First-principles data

r2SCAN+rVV10 run on FeNiB (Ima2, No. 46) (remark: doubtful: it includes the strain energy of another functional's geometry) finished: E_f = -0.22 eV/atom
LDA run on Ti3Re8Al (P3m1) (remark: doubtful: it includes the strain energy of another functional's geometry) finished: E_f = -0.11 eV/atom
mBEEF run on Zr₄NbC₅ (R3̄m, No. 166) (remark: doubtful: it includes the strain energy of another functional's geometry) finished: E_f = -0.91 eV/atom
r²SCAN run on Bi₂Sb₂SeTe₅ (Imm2, No. 44) finished: E_f = -0.02 eV/atom
MACE-MPA-0 (machine-learned potential) run on Nb₂FePtSn₂ (I4̄2d, No. 122) finished: E_f = -0.33 eV/atom
SCAN+rVV10 run on MgMnIn₄Se₈ (R3m, No. 160) (remark: doubtful: it includes the strain energy of another functional's geometry) finished: E_f = -0.75 eV/atom
MACE-MPA-0 (machine-learned potential) run on RuCo6Rh2 (Immm) finished: E_f = 0.10 eV/atom
GGA-PBEsol run on Ca₂NiSi₃ (P6̄2m, No. 189) finished: E_f = -0.54 eV/atom
GGA-PBEsol run on In4GaAs3Sb2 (Cm) finished: E_f = -0.14 eV/atom
r2SCAN+D3(BJ) run on Hf₂ZrS₄Se₂ (Cm, No. 8) finished: E_f = -1.78 eV/atom
MACE-MPA-0 (machine-learned potential) run on AgCo4MnSe8 (F-43m) finished: E_f = -0.32 eV/atom
MS0 run on HfGeO₄ (hafnium germanate) (P2₁2₁2, No. 18) (remark: doubtful: it includes the strain energy of another functional's geometry) finished: E_f = -2.69 eV/atom
LDA run on As₄SeS₃Br₄ (Cm, No. 8) finished: E_f = -0.51 eV/atom
HSE06 run on AcTlSe2 (R-3m) finished: E_f = -1.61 eV/atom
r2SCAN+D3(BJ) run on Ta3TeS (Cmcm) finished: E_f = -0.53 eV/atom
BEEF-vdW run on TaMoReS₆ (Cm, No. 8), isolated sheet, 1-layer-thick film finished: E_f = -0.84 eV/atom
MACE-MPA-0 (machine-learned potential) run on Sr₂Bi₂O₅ (Pnma, No. 62) finished: E_f = -2.12 eV/atom
LAK run on Hf₃Zr₃GaBi₂ (P6̄2m, No. 189) (remark: doubtful: it includes the strain energy of another functional's geometry) finished: E_f = -0.36 eV/atom
PET-OMat-S (machine-learned potential) run on Y₂Sc₄P₂As₃Sb (Cm, No. 8) finished: E_f = -1.35 eV/atom
r2SCAN+rVV10 run on PbAl₂TiO₆ (C2/c, No. 15) finished: E_f = -2.86 eV/atom
PET-MAD-S 1.6 (machine-learned potential) run on Mo4Rh5Zn (P4/mmm) finished: E_f = -0.22 eV/atom
MACE-MPA-0 (machine-learned potential) run on Ta₂Sn₃S₇Se₃ (Cm, No. 8) (remark: doubtful: it includes the strain energy of another functional's geometry) finished: E_f = -0.58 eV/atom
HSE06 run on Sr4S3 (R-3m) (remark: doubtful: it includes the strain energy of another functional's geometry) finished: E_f = -1.96 eV/atom
rVV10 run on ThNAt (P4/nmm, No. 129) finished: E_f = -1.83 eV/atom